First-principles data

BeCdZn2Se4 (space group No. 160) by r²SCAN+D3(BJ)-ATM => hole effective mass (harmonic mean over directions) 0.402 mₑ